Calculated properties

An O atom (bonded to 1 In and 3 Zn; 3.41 Å from the defect) at an O vacancy holding one H (charge +1; as H on metal; the missing O was bonded to 1 In and 3 Zn; nearest metals Zn at 2.0 Å, In at 2.2 Å, Zn at 2.3 Å, In at 3.0 Å and Zn at 3.1 Å) in amorphous In-Zn-O with In:Zn = 1:1 was studied in r2SCAN (remark: not checked against measurements; a learned potential made the glass; includes a lasting rearrangement of the glass; without the cell's charged background, about 0.2 eV higher per unit of positive charge; with the core hole its sign may differ), where its O 1s XPS binding energy shift (initial-state approximation) referenced to the mean of all O sites in the defect-free film equals -0.13 eV and its ΔE_B(O 1s, initial state) with respect to the same site in the defect-free cell equals 0.07 eV.

Within r2SCAN, an O atom (bonded to 1 In and 3 Zn; 2.69 Å from the defect) at an O vacancy with one H 3.7 Å away (charge -1; as H on metal; the missing O was bonded to 1 In and 2 Zn; the metals nearest to the vacant site are Zn at 1.7 Å, In at 1.8 Å, Zn at 1.8 Å, Zn at 3.0 Å and In at 3.4 Å) in amorphous In-Zn-O with In:Zn = 2:1 (remark: not checked against measurements; a learned potential made the glass; it may ionize in a larger cell; metals trap two of the electrons, and in HSE06 such forms are almost never as stable as charge +1; without the cell's charged background, about 0.2 eV higher per unit of positive charge; with the core hole its sign may differ) is found to have an O 1s XPS binding energy shift (initial-state approximation) referenced to the mean of all O sites in the defect-free film of -0.37 eV and a ΔE_B(O 1s, initial state) with respect to the same site in the defect-free cell of -0.03 eV.

An O atom (bonded to 3 In; 2.91 Å from the defect) at interstitial H (charge +1; as a hydroxyl; nearest metals In at 2.5 Å, In at 2.7 Å, In at 2.9 Å, In at 3.2 Å and In at 3.3 Å) in amorphous In-Ga oxide (In:Ga = 3:1) was studied in r2SCAN (remark: not checked against measurements; a learned potential made the glass; without the cell's charged background, about 0.2 eV higher per unit of positive charge; with the core hole its sign may differ), where its O 1s XPS binding energy shift (initial-state approximation) referenced to the mean of all O sites in the defect-free film equals -0.36 eV and its ΔE_B(O 1s, initial state) with respect to the same site in the defect-free cell equals -0.04 eV.

Within r2SCAN, an O atom (bonded to 3 In and 1 Zn; 2.89 Å from the defect) at interstitial H (charge -1; as H on metal; nearest metals In at 1.8 Å, In at 2.8 Å, Zn at 2.9 Å, Ga at 3.2 Å and In at 3.2 Å) in amorphous In-Ga-Zn oxide (In:Ga:Zn = 10:1:1) (remark: not checked against measurements; a learned potential made the glass; usually not the lowest form at this charge; includes a lasting rearrangement of the glass; without the cell's charged background, about 0.2 eV higher per unit of positive charge; with the core hole its sign may differ) is found to have an O 1s XPS binding energy shift (initial-state approximation) referenced to the mean of all O sites in the defect-free film of 0.79 eV and a ΔE_B(O 1s, initial state) with respect to the same site in the defect-free cell of 0.01 eV.

Within r2SCAN, an O atom (bonded to 1 In and 3 Zn; 3.21 Å from the defect) at an O vacancy holding one H (charge +1; as H on metal; the missing O was bonded to 4 Zn; nearest metals Zn at 1.9 Å, Zn at 2.0 Å, Zn at 2.2 Å, Zn at 2.3 Å and Zn at 2.7 Å) in amorphous In-Zn oxide (In:Zn = 1:5) (remark: not checked against measurements; a learned potential made the glass; without the cell's charged background, about 0.2 eV higher per unit of positive charge; with the core hole its sign may differ) is found to have an O 1s XPS binding energy shift (initial-state approximation) referenced to the mean of all O sites in the defect-free film of 0.05 eV and a ΔE_B(O 1s, initial state) with respect to the same site in the defect-free cell of 0.01 eV.

Within r2SCAN, an O atom (bonded to 2 In and 2 Zn; 2.58 Å from the defect) at interstitial H (charge -1; as H on metal; nearest metals Zn at 1.7 Å, Zn at 2.0 Å, In at 2.0 Å, In at 2.8 Å and Zn at 3.3 Å) in amorphous In-Zn-O with In:Zn = 1:2 (remark: not checked against measurements; a learned potential made the glass; it may ionize in a larger cell; usually not the lowest form at this charge; without the cell's charged background, about 0.2 eV higher per unit of positive charge; with the core hole its sign may differ) is found to have an O 1s XPS binding energy shift (initial-state approximation) referenced to the mean of all O sites in the defect-free film of -0.33 eV and a ΔE_B(O 1s, initial state) with respect to the same site in the defect-free cell of -0.25 eV.

Within r2SCAN, an O atom (bonded to 4 Zn; 3.68 Å from the defect) at an O vacancy (charge +2; the missing O was bonded to 1 Ga and 3 Zn; nearest metals Zn at 2.1 Å, Ga at 2.3 Å, Zn at 2.5 Å, Zn at 2.7 Å and Zn at 2.9 Å) in amorphous Ga-Zn oxide (Ga:Zn = 1:2) (remark: not checked against measurements; a learned potential made the glass; includes a lasting rearrangement of the glass; without the cell's charged background, about 0.2 eV higher per unit of positive charge; with the core hole its sign may differ) is found to have an O 1s XPS binding energy shift (initial-state approximation) referenced to the mean of all O sites in the defect-free film of 0.48 eV and a ΔE_B(O 1s, initial state) with respect to the same site in the defect-free cell of 0.30 eV.

An O atom (bonded to 3 In; 3.70 Å from the defect) at interstitial H (charge +1; as a hydroxyl; nearest metals Zn at 2.4 Å, In at 2.7 Å, In at 2.8 Å, In at 3.0 Å and In at 3.5 Å) in amorphous In-Zn-O with In:Zn = 5:1 was studied in r2SCAN (remark: not checked against measurements; a learned potential made the glass; without the cell's charged background, about 0.2 eV higher per unit of positive charge; with the core hole its sign may differ), where its O 1s XPS binding energy shift (initial-state approximation) referenced to the mean of all O sites in the defect-free film equals -0.40 eV and its ΔE_B(O 1s, initial state) with respect to the same site in the defect-free cell equals 0.13 eV.

Within r2SCAN, an O atom (bonded to 1 Ga and 3 Zn; 3.07 Å from the defect) at interstitial H (charge +1; as a hydroxyl; nearest metals Ga at 2.4 Å, Zn at 2.6 Å, Zn at 2.6 Å, Ga at 2.6 Å and Zn at 2.7 Å) in amorphous Ga-Zn-O with Ga:Zn = 1:1 (remark: not checked against measurements; a learned potential made the glass; without the cell's charged background, about 0.2 eV higher per unit of positive charge; with the core hole its sign may differ) is found to have an O 1s XPS binding energy shift (initial-state approximation) referenced to the mean of all O sites in the defect-free film of 0.21 eV and a ΔE_B(O 1s, initial state) with respect to the same site in the defect-free cell of 0.12 eV.

An O atom (neighbours Zn at 1.90 Å (which has 4 O), Zn at 1.92 Å (5 O), Zn at 1.96 Å (4 O); 2.74 Å from the defect) at an O vacancy holding two H (charge 0; as two H on metals; the missing O was bonded to 1 Ga and 3 Zn; nearest metals Ga at 1.6 Å, Zn at 2.1 Å, Zn at 2.2 Å, Zn at 3.0 Å and Zn at 3.5 Å) in amorphous Ga-Zn oxide (Ga:Zn = 1:5) was studied in r2SCAN (remark: not checked against measurements; a learned potential made the glass; includes a lasting rearrangement of the glass; with the core hole its sign may differ), where its O 1s XPS binding energy shift (initial-state approximation) referenced to the mean of all O sites in the defect-free film equals -0.82 eV and its ΔE_B(O 1s, initial state) with respect to the same site in the defect-free cell equals -0.66 eV.

An O atom (bonded to 1 In and 2 Ga; 2.69 Å from the defect) at an O vacancy holding one H (charge -1; as H on metal; the missing O was bonded to 1 In and 2 Zn; nearest metals Zn at 1.8 Å, In at 1.9 Å, Zn at 1.9 Å, In at 3.1 Å and Ga at 3.5 Å) in amorphous oxide with a metal composition of In:Ga:Zn = 3:1:2 was studied in r2SCAN (remark: not checked against measurements; a learned potential made the glass; it may ionize in a larger cell; metals trap two of the electrons, and in HSE06 such forms are almost never as stable as charge +1; without the cell's charged background, about 0.2 eV higher per unit of positive charge; with the core hole its sign may differ), where its O 1s XPS binding energy shift (initial-state approximation) referenced to the mean of all O sites in the defect-free film equals -0.06 eV and its ΔE_B(O 1s, initial state) with respect to the same site in the defect-free cell equals -0.21 eV.

An O atom (bonded to 2 In and 2 Zn; 3.56 Å from the defect) at interstitial H (charge -1; as a hydroxyl; nearest metals Zn at 2.4 Å, Zn at 2.5 Å, Ga at 2.5 Å, In at 2.8 Å and Ga at 3.0 Å) in amorphous oxide with a metal composition of In:Ga:Zn = 2:1:3 was studied in r2SCAN (remark: not checked against measurements; a learned potential made the glass; metals trap two of the electrons, and in HSE06 such forms are almost never as stable as charge +1; includes a lasting rearrangement of the glass; without the cell's charged background, about 0.2 eV higher per unit of positive charge; with the core hole its sign may differ), where its O 1s XPS binding energy shift (initial-state approximation) referenced to the mean of all O sites in the defect-free film equals -0.01 eV and its ΔE_B(O 1s, initial state) with respect to the same site in the defect-free cell equals -0.01 eV.

An O atom (bonded to 2 In and 1 Ga; 3.45 Å from the defect) at interstitial H (charge -1; as a hydroxyl; nearest metals Ga at 2.5 Å, In at 2.7 Å, In at 2.8 Å, In at 3.0 Å and Ga at 3.0 Å) in amorphous oxide with a metal composition of In:Ga:Zn = 2:3:1 was studied in r2SCAN (remark: not checked against measurements; a learned potential made the glass; it may ionize in a larger cell; metals trap two of the electrons, and in HSE06 such forms are almost never as stable as charge +1; without the cell's charged background, about 0.2 eV higher per unit of positive charge; with the core hole its sign may differ), where its O 1s XPS binding energy shift (initial-state approximation) referenced to the mean of all O sites in the defect-free film equals -0.37 eV and its ΔE_B(O 1s, initial state) with respect to the same site in the defect-free cell equals 0.02 eV.

An O atom (neighbours Ga at 1.88 Å (which has 4 O), In at 2.04 Å (4 O), In at 2.18 Å (5 O); 2.31 Å from the defect) at an O vacancy holding one H (charge +1; as H on metal; the missing O was bonded to 3 In and 1 Ga; nearest metals In at 2.0 Å, In at 2.1 Å, Ga at 2.4 Å, In at 2.6 Å and In at 3.8 Å) in amorphous In-Ga-O with In:Ga = 1:1 was studied in r2SCAN (remark: not checked against measurements; a learned potential made the glass; without the cell's charged background, about 0.2 eV higher per unit of positive charge; with the core hole its sign may differ), where its O 1s XPS binding energy shift (initial-state approximation) referenced to the mean of all O sites in the defect-free film equals 0.44 eV and its ΔE_B(O 1s, initial state) with respect to the same site in the defect-free cell equals 0.57 eV.

An O vacancy holding one H (charge -1; with two electrons trapped on metals) in non-crystalline In2O3 was studied in r2SCAN (remark: not checked against measurements; a learned potential made the glass; without the cell's charged background, about 0.2 eV higher per unit of positive charge; with the core hole its sign may differ; most sites may ionize in a larger cell; some sites aren't minima in HSE06; some sites include a lasting rearrangement of the glass; most sites are probably less stable than at charge +1), where its defect-induced change in the average initial-state 1s binding energy of the same oxygen atoms within 4 Å of the defect (mean across 9 sites) equals -0.03 eV, its minimum over 9 defect sites of the mean initial-state O 1s core-level binding-energy shift of O atoms within 4 Å of the defect, relative to the same atoms without the defect equals -0.10 eV and its maximum over 9 defect sites of the mean initial-state O 1s core-level binding-energy shift of O atoms within 4 Å of the defect, relative to the same atoms without the defect equals 0.03 eV.

An O atom (bonded to 2 In and 1 Ga; 3.31 Å from the defect) at an O vacancy holding two H (charge +2; as one H on metal and a hydroxyl; the missing O was bonded to 3 Ga; nearest metals Ga at 1.9 Å, Ga at 2.2 Å, Ga at 2.3 Å, In at 3.5 Å and Ga at 3.7 Å) in amorphous In-Ga-O with In:Ga = 1:5 was studied in r2SCAN (remark: not checked against measurements; a learned potential made the glass; without the cell's charged background, about 0.2 eV higher per unit of positive charge; with the core hole its sign may differ), where its O 1s XPS binding energy shift (initial-state approximation) referenced to the mean of all O sites in the defect-free film equals -0.20 eV and its ΔE_B(O 1s, initial state) with respect to the same site in the defect-free cell equals 0.45 eV.